We ran r²SCAN on a neutral missing Zn atom (v_{Zn}) (9-fold site) in Y3Zn4Al7 (P-1, no. 2) (28-site supercell) and found that its mean outward relaxation of the nearest neighbours around the defect is -0.086 Å and its maximum host-atom displacement is 0.311 Å.